DFT results

vdW-DF3-opt1 run on Ta2Nb2GeSi (P4mm), on the lattice of Ta2Zr2GeSi finished: near-Fermi-level density of states (DOS, window half-width ≈ 0.2 eV) = 0.551 states/eV per atom